When CaMgPtGaO6 (R3) is calculated with DFT (r2SCAN), the calculated E_gap is 0.00 eV.
When InSiO3 (P-31m) is calculated with DFT (PBEsol), the stiffness matrix element C33 is 171.2 GPa, the stiffness matrix element C44 is 40.67 GPa, the highest Gamma-point phonon wavenumber of the calculated cell is 849.3 cm-1, the Poisson's ratio (Voigt–Reuss–Hill average) is 0.308, the aggregate compressional wave velocity V_P is 6.500 km s⁻¹ and the S-wave velocity of the polycrystalline material is 3.421 km s⁻¹.
We ran hybrid DFT (HSE06) on cesium hafnium selenide (Cs2HfSe3) (Cmcm) and found that its D_calc is 4.961 g/cm3, its mean NN distance is 2.927 Å, its unit-cell edge length a is 13.36 Å, its length of lattice vector b is 9.554 Å, its c lattice constant is 7.148 Å and its mean bond length between the Hf site and its 5 nearest neighbours is 2.608 Å.
We ran PBEsol+DMFT on RuRh2 intermetallic (Immm) and found that its calculated E_gap is 0.00 eV.
When CdZnTe2 (Pmm2) (+2% biaxial strain in the (001) plane) is calculated with hybrid DFT (HSE06), the calculated E_gap is 1.66 eV.
When hafnium titanium niobium nitride (HfTiNbN3) (I4mm) is calculated with HSE12s, the DOS near E_F (about ±0.4 eV) is 0.318 states/eV per atom.
We ran PET-MAD-S 1.6 (machine-learned potential) on Ga2GeSe (I-42d) and found that its stiffness matrix element C44 is 38.50 GPa, its Poisson's ratio (Voigt–Reuss–Hill average) is 0.284, its aggregate compressional wave velocity V_P is 4.466 km s⁻¹, its S-wave velocity of the polycrystalline material is 2.452 km s⁻¹ and its Debye temperature from elastic constants is 283.2 K.
When Ta2TiIr (Fm-3m) is calculated with HSE12s, the calculated E_gap is 0.00 eV.
We ran DFT-LDA on tin lead oxide (Sn5Pb3O12) (P1) (remark: doubtful: it includes the strain energy of another functional's geometry) and found that its ΔE_mix vs. P21/c Pb2O3 and P21/c Sn2O3 is 57.64 meV atom⁻¹.
We ran hybrid DFT (HSE06) on Hf2WPd intermetallic (Cmmm) and found that its DOS near E_F (about ±0.4 eV) is 0.549 states/eV per atom.
We ran LAK on KMg4SbBi2 (P4/mmm) and found that its average volume per atom is 32.3 Å3/atom.
When NaAlSbH (P6_3mc) (on the lattice of NaAlAsH) is calculated with DFT (r2SCAN), the calculated E_gap is 1.32 eV.
When Li2HgSnSeTe3 (Cm) is calculated with MACE-MPA-0 (machine-learned potential), the K_0 is 23 GPa.
We ran r2SCAN+SOC on Ru2Al3 intermetallic (I4/mmm) and found that its average volume per atom is 13.5 Å3/atom.
We ran DFT (PBEsol) on Zn2Sn2As3Sb (C2) and found that its Hill shear modulus is 29.34 GPa, its E_Hill is 75.11 GPa, its Poisson's ratio (Voigt–Reuss–Hill average) is 0.280, its aggregate compressional wave velocity V_P is 4.137 km s⁻¹, its S-wave velocity of the polycrystalline material is 2.286 km s⁻¹ and its Debye temperature from elastic constants is 254.6 K.
When barium tin iodide (Ba2SnI6) (C2/m) (on the lattice of Sr2SnI6) is calculated with hybrid DFT (HSE06), the calculated E_gap is 2.85 eV.
When HfPb2GeO8 (Cmm2) is calculated with SCAN (remark: doubtful: it includes the strain energy of another functional's geometry), the ΔH_f is -1.85 eV per atom.
When Ac2SeSBr2 (P-4m2) (+0.5% biaxial strain in the (001) plane) is calculated with r2SCAN+D3(BJ), the lowest zone-centre optic mode frequency (negative when imaginary) is 56.19 cm-1, the direction-averaged optical dielectric constant is 4.622, the long-wavelength refractive index n_∞ averaged over polarisation directions is 2.150 and the linear birefringence (e-ray index minus o-ray index) is -0.102.
We ran hybrid DFT (HSE06) on silver copper gallium oxide (AgCuGa2O4) (P-6m2) (at 4.5 GPa) and found that its lowest zone-centre optic mode frequency (negative when imaginary) is 38.81 cm-1.
When InGaPAs (P3m1) (+1.6% biaxial strain in the (10-10) plane) is calculated with DFT (r2SCAN) (remark: without LO-TO splitting), the highest phonon wavenumber at q = 0 (without LO–TO splitting) is 350 cm-1.
When ZnCd3Te4 (R3m) is calculated with DFT (r2SCAN), the unit-cell edge length a is 4.554 Å, the c lattice constant is 44.85 Å, the D_calc is 5.648 g/cm3 and the mean NN distance is 2.766 Å.
We ran r2SCAN+D4 on ordered MgSe1.5S0.5 (Pm) and found that its m_e* is 0.18 mₑ.
When HfAu2Ga intermetallic (P4/mmm) is calculated with r2SCAN-L, the DOS near E_F (about ±0.2 eV) is 0.677 states/eV per atom and the average v_F is 5.073 10⁵ m/s.
When silver mercury gallium telluride (AgHg2GaTe4) (I-42m) (+1.2% biaxial strain in the (001) plane) is calculated with PBEsol+D3, the strain-induced change in total energy is 0.984 meV atom⁻¹ and the average in-plane normal stress (+ tensile, − compressive) is 0.465 GPa.